crystal & system & functional & remark & E_seg (best site, relative to the matching site in bulk Al3Sc, negative if bound) [eV] \\
\hline
L12 Al3Sc Σ5 (310)[001] STGB containing Mg substituted for Sc & with 0.95 solute atoms per square nanometre & r²SCAN & not checked against measurements & -0.99 \\